First-principles data

crystal	space group	case	functional	remark	result
zinc-blende SiGe	F-43m	vacancy of Ge next to a vacancy of Si, an ordered alloy, charge -1, spin 1/2, about C1 symmetry, nucleus: Ge with 3 Si at 2.41 to 2.49 Å, 3.61 Å from the atom with the most spin	hybrid DFT (HSE06)	the ground state is unsure; sensitive to the k-mesh; rough, as it's sensitive to the k-mesh; the isotropic part lacks core polarization	germanium-73 hyperfine tensor eigenvalue closest to zero -117 MHz; ⁷³Ge A-tensor principal component (second largest in magnitude) -118 MHz; ⁷³Ge A-tensor eigenvalue of largest magnitude -137 MHz
pair of neutral Al and Mo atoms in vacuum	-	most stable electronic state found within the spin-unrestricted approach	scalar-relativistic r2SCAN	-	⟨S²⟩(R = 0.2 Å) 0.75; ⟨S²⟩(R = 0.25 Å) 0.75; ⟨S²⟩(R = 0.3 Å) 0.75; ⟨S²⟩(R = 0.35 Å) 0.75; ⟨S²⟩(R = 0.4 Å) 0.75; ⟨S²⟩(R = 0.45 Å) 0.75
H2 adsorbed on bare NiSi(010), in the setting Pnma, whose b is the shortest axis	-	coverage 0.89 per nm², intact	RPBE	not checked against measurements; the thin slab distorts; the surface is metastable, as it has a lower form	electronic adsorption energy ΔE_ads, exothermic negative -0.03 eV
acetylacetone (enol) adsorbed on bare bixbyite Y2O3(111)	-	coverage 0.52 per nm², intact	rev-vdW-DF2//r2SCAN+rVV10	at best metastable, as a reacted form is lower in r2SCAN+rVV10	electronic adsorption energy ΔE_ads, exothermic negative -1.99 eV
isolated slab with 8 metal-atom layers built from bulk P42/nmc HfO2 in the (112) orientation	-	hkl for a 3.6 × 3.6 × 5.2 Å cell, ε_biax = +3%, bare	PBEsol on r2SCAN+rVV10 geometries	not checked against measurements; the film left that phase as it relaxed, and what it became depends on the search	(E_slab − N·E_bulk)/(2A), with E_bulk at the same strain as the slab 1.391 J m⁻²; energy with respect to strain-free monoclinic bulk (P21/c) 597.3 meV per cation; unsigned vacuum potential jump ΔV_vac between opposite faces 0.00 eV
Ru(CH3NC(CH3)NCH2)(Me-amd)(CO)2 adsorbed on Ru(10-15)	-	Me-amd: N,N'-dimethylacetamidinate	r2SCAN+rVV10//rev-vdW-DF2	the same calculation in rev-vdW-DF2 missed its lab check; some starts fell apart, so it may be short-lived	ΔE_form, energy zero set by solid Ru and CH4, NH3, H2O and H2 gases 8.90 eV
monoclinic ZrO2	P21/c	nitrogen interstitial, charge 0, spin 1/2, about C1 symmetry, nucleus: Zr with 7 O at 2.08 to 2.32 Å and 1 N at 2.22 Å, 2.22 Å from the atom with the most spin	DD-PBE0 on HSE06 geometries	this charge is never the stable one; the isotropic part is numerically unsure by about 3 MHz; the isotropic part lacks core polarization	isotropic ⁹¹Zr HFCC 6.29 MHz
wurtzite AlN alloyed with In at 16.7% of the cation sites	-	(0001) film, -3% biaxial strain, one Al40In8N48 SQS	DFT-LDA	not checked against measurements	unit-cell parameter a 3.059 angstrom; unit-cell parameter c 5.163 angstrom
a-SiO2 (4.1 OH/nm²)	-	reaction HexSH → C6H13S* + H* (by S-H scission, opening one of the surface's Si-O bonds; HexSH = hexanethiol), 1.45 nm² periodic slab, gas held at 10 Pa	transition-state theory on HSE06-D3(BJ)//r2SCAN+rVV10	r2SCAN+rVV10 missed its lab check on sticking probabilities; a lower path may exist; one patch of a glass that a learned potential made; the product can fall back, so it assumes a further step that takes 1 s; the saddle covers only part of the step; the slab has a lower form; with estimated vibrations	log10(r_net / s⁻¹) per site at 150 °C, competing reactions neglected -11.6; log10(r_net / s⁻¹) per site at 250 °C, competing reactions neglected -12.2; log10(r_net / s⁻¹) per site at 350 °C, competing reactions neglected -12.5; log10(r_net / s⁻¹) per site at 450 °C, competing reactions neglected -12.8
wurtzite AlN with Ca on 4.17% of the cation sites and Ge on 4.17% of the cation sites	-	stress-free, one quasi-random Al44Ca2Ge2N48 cell	hybrid DFT (HSE06)	the same calculation in r2SCAN+rVV10 missed its lab check	ε∞,⊥ 4.22; ion-clamped dielectric constant parallel to c 4.39
Si(100)-2×1 surface with one OH and one H per dimer and all OH groups aligned on one side of the row	-	reaction O-H* + AlCl3 → O-AlCl2* + HCl (first ligand exchange), periodic cell with a 1.18 nm² cross section	rev-vdW-DF2//r2SCAN+rVV10	not checked against measurements	adsorption energy E_ads of the reactant (negative = exothermic) -1.91 eV; reaction energy from separated reactants to separated products -1.03 eV; ΔE_rxn from separated reactants to products still adsorbed on the surface -1.54 eV; desorption energy E_des of the gaseous product 0.51 eV
In-Ga-Zn oxide (amorphous, 1:1:4 metal atomic ratio)	-	O atom (bonded to 1 In and 3 Zn at 1.99 to 2.37 Å), pristine, quenched model 4	HSE06 on r2SCAN geometries	such values missed their lab check; a learned potential made the glass	¹⁷O C_Q -2.95 MHz
ZrF4 bulk	C2/c	etch reaction ZrF4(s) + HCl(g) → ZrF3Cl(g) + HF(g)	r2SCAN+rVV10	-	net reaction energy per atom removed 2.79 eV
gaseous AlF2(NHMe2)	-	name: (dimethylamine)difluoroaluminium	ωB97M-V//ωB97X-D3(BJ)	not checked against measurements	AEA (anion consists of loosely bound fragments) 1.15 eV
a free-standing (100) film of 2 cation layers cut from polar orthorhombic (Pca21) Hf0.5Zr0.5O2	-	polar axis c, Hf and Zr in alternate planes, in-plane lattice relaxed, with areas as cut, bare, faces named by its polarization as cut	HSE06 on r2SCAN+rVV10 geometries	not checked against measurements; the film left that phase as it relaxed, and what it became depends on the search	slab energy in excess of the bulk crystal divided by the total area of both surfaces 0.663 J m⁻²; ΔE_tot w.r.t. the bulk P21/c phase 594.6 meV per cation; vacuum-level shift on going from the negatively to the positively polarised face 0.00 eV
rhombohedral GeTe	-	tantalum incorporated on the germanium sublattice, optimal growth conditions for doping, Ta at -1.33 eV and Ge at 0 eV on a chemical-potential scale where the pure elements are 0	r2SCAN+rVV10 with HSE06 band edges	not checked against measurements	energy of defect formation with the Fermi level at the gap centre 2.43 eV